First-principles data

crystal	system	functional	remark	result
subsurface C interstitial at the Al-terminated Al3Ti(110) surface	C coverage of 1.4 atoms/nm², most favorable site at most 2.15 Å beneath the surface	rev-vdW-DF2	this method missed its lab check on pure metals	absorption energy (μ_C = E(CH4) − 2 E(H2), gas-phase references, exothermic negative) 1.07 eV; energy difference ΔE with respect to C at the surface adsorption site -1.10 eV
subsurface N interstitial in TiSi(210) (Si/Ti termination)	axes b < c < a, 1.0 N atoms/nm², most stable site 2.15 to 4.3 Å deep	RPBE on rescaled rev-vdW-DF2 geometries	the same calculation in rev-vdW-DF2 missed its lab check on pure metals	incorporation energy of N with μ_N = E(NH3) − 3/2 E(H2) (gas-phase molecules, negative when exothermic) 1.39 eV; energy difference ΔE with respect to N at the surface adsorption site 1.36 eV
atomic sulfur incorporated interstitially just below the (10-11)-oriented Ru surface	1.5 S/nm², most stable site at a depth of 2.15–4.3 Å	RPBE on rescaled rev-vdW-DF2 geometries	the same calculation in rev-vdW-DF2 missed its lab check on pure metals; a host atom moved far off its site	S absorption energy relative to H2S(g) − H2(g) (negative if exothermic) 2.89 eV; energy difference ΔE with respect to S at the surface adsorption site 5.44 eV
subsurface interstitial F under the stepped Rh(211) surface	1.4 F atoms/nm², most stable site 2.15 to 4.3 Å deep	r²SCAN+rVV10 on rescaled rev-vdW-DF2 geometries	the same calculation in rev-vdW-DF2 missed its lab check on pure metals; the slab may have a lower magnetic state; metastable, as a structure with a displaced host atom lies lower	absorption energy of fluorine with respect to gaseous HF minus half a molecule of H2 (negative values are exothermic) 4.84 eV; energy difference ΔE with respect to F at the surface adsorption site 5.54 eV